Computed values

Zr3InC2 (P63/mmc) | r2SCAN | energy of formation -0.92 eV/atom
orthorhombic La3Sb2S (Fddd, No. 70) | r²SCAN+rVV10 | energy of formation -1.80 eV/atom
cubic BiGa15N16 (Im-3m, No. 229) | r²SCANh | energy of formation -0.05 eV/atom
SrCa3O4 (R-3m) | r²SCAN+rVV10 | energy of formation -3.20 eV/atom